{"formula": "IrSi", "sg": "Pnma, orthorhombic", "case": "diffusion of interstitial Cl, highest saddle point for 3D diffusion, Cl coordinated by 2 Si and 2 Ir, host Si displaced from lattice sites", "xc": "r²SCAN", "vibrational quantum of Cl for the lower of two modes orthogonal to the reaction coordinate (rigid host) [meV]": 36, "vibrational quantum of Cl for the higher of two modes orthogonal to the reaction coordinate (rigid host) [meV]": 60}